| formula | system | method | remark | core-level Cu 2p3/2 binding energy (from the Fermi level, calibrated to one measured line) [eV] | core-level Cu 2p3/2 binding-energy shift (relative to the substrate's own line) [eV] | initial-state part of the Cu 2p3/2 shift (relative to the substrate's own line) [eV] | final-state (screening) part of the Cu 2p3/2 shift (relative to the substrate's own line) [eV] |
|---|---|---|---|---|---|---|---|
| bare Cu(111) surface | surface Cu atom (bonded to 9 Cu, and to Sb of the adsorbate; level with the adsorbate-free surface's top heavy atom) beside intact adsorbed SbCl3, coverage = 1.14/nm2 | r2SCAN ΔSCF on r2SCAN+rVV10 geometries | its lab check passed, but had no case like this; at best metastable, as a reacted form is lower | 933.11 | 0.31 | 0.35 | -0.04 |